compound	space group	method	enthalpy of formation [eV/atom]
NaFeCrO5	P21	r²SCAN+U	-1.75